Calculated properties

Zn2ScSbO6 (R3) by LDA -> average electron effective mass 0.33 m₀
Sc2O2S (Immm) by LDA -> average electron effective mass 0.62 m₀
Mo2PbCaO8 (I-4) by LDA -> average electron effective mass 2.08 m₀
Sn3ZnPb2S6 (C2/m) by PBEsol (remark: doubtful: the gap is so narrow that the bands may be inverted) -> average electron effective mass 0.14 m₀
Cs2BaCaZnSe4 (Cm) by r2SCAN -> average electron effective mass 0.32 m₀
Ag4CaBaS4 (C2/m) by LDA (VWN) -> average electron effective mass 0.13 m₀
Zn5HgMg2S8 (P3m1) by PBEsol+D3(BJ) -> average electron effective mass 0.20 m₀
Li2SrCaSb2 (P-3m1) by TASK -> average electron effective mass 0.43 m₀